[HSE] orthorhombic ScAl2N3 (scandium aluminum nitride) (space group Cmc21): volume = 11.5 Å³ per atom